* ScIrGe (Pnma), (001) surface, ending in Sc over Ge: r²SCAN surface relaxation Δz of the outer Sc atoms (relative to the slab center, outward positive) -0.21 angstrom
* NiAs-type NiBi, (0001)-oriented surface, terminated by a half layer of Bi over Ni: r²SCAN surface relaxation Δz of the outer Bi atoms (relative to the slab center, outward positive) -0.06 angstrom
* tetragonal IrGa3 (P42/mnm), (001)-oriented surface, terminated by Ga over a half layer of Ga and IrGa, from the bulk band edges: HSE06 EA 4.0 eV
* InSb2S4Cl (C2/m), Cl on S's site, site 4i at 0.29 0 0.65, in the growth that favours it most: r2SCAN+rVV10 with HSE06 band edges (remark: further charges may be stable) defect formation energy E^f for a mid-gap Fermi level -0.06 eV